First-principles data

- wurtzite ZnO (P63mc), Ag on Zn's site next to Mg on Zn's site, charge +1, spin 1, about C1 symmetry, nucleus: Ag with 4 O at 2.08 to 2.13 Å, part of the defect and with the most spin: r2SCAN on HSE06 geometries (remark: transition-metal guests' couplings missed their lab check; the orbital term is left out, and may be large) isotropic ¹⁰⁷Ag hyperfine coupling a 57.2 MHz, axial ¹⁰⁷Ag hyperfine coupling b (A∥ = a + 2b) -3.93 MHz